First-principles data

According to a thermal average over PBEsol's bands (fitted to HSE06's, with spin-orbit coupling), rocksaline MoMgN2 has an electrons' conductivity mass of 0.55 mₑ.
According to a thermal average over PBEsol's bands (fitted to HSE06's), ordered BeSiAs0.5P1.5 (C2, no. 5) has an electrons' conductivity mass of 0.38 mₑ.
According to a thermal average over PBEsol's bands (fitted to HSE06's, with spin-orbit coupling), Au2CuCsS2 (C2/m, no. 12) has an electrons' conductivity mass of 0.36 mₑ.
At the a thermal average over PBEsol's bands (fitted to HSE06's) level, BeK4As2 (R-3m, no. 166) shows an electrons' conductivity mass of 0.29 mₑ.
According to a thermal average over PBEsol's bands (fitted to HSE06's), K2AgP (Cmcm) has an electrons' conductivity mass of 0.40 mₑ.
At the a thermal average over PBEsol's bands (fitted to HSE06's) level, BeCd3S4 (I-42m, no. 121) shows an electrons' conductivity mass of 0.22 mₑ.